1. substrate-free ZrO<sub>2</sub> film with a thickness of 6 cation layers, cut parallel to the (001) plane of the polar Pca21 crystal, polar axis c, 1×2 cell, with 2 × (OH⁻ added on the positive face and H⁺ added on the negative face), doped with 2 In for Zr and 1 O vacancy per 53 Å² cell, dopants in the outermost cation layer at the polarization's positive face: LDA on r²SCAN+rVV10 geometries (remark: the same calculation in r2SCAN+rVV10 missed its lab check; includes a lasting rearrangement of the host; includes a rearrangement of a face with the dopants in the middle) energy change on moving In from the film's middle to the site, negative if favorable -0.191 eV per In